{"compound": "Y2ScInN4", "space_group": "Cm", "system": "-2% biaxial strain in the (001) plane", "method": "r²SCAN", "atomic volume [Å³ per atom]": 13}
{"compound": "fluorite-type CoSi2", "system": "+3% uniaxial strain along [111], other dimensions held", "method": "GFN1-xTB (tight binding)", "remark": "without LO-TO splitting", "ω_max(Γ) [cm^-1]": 311}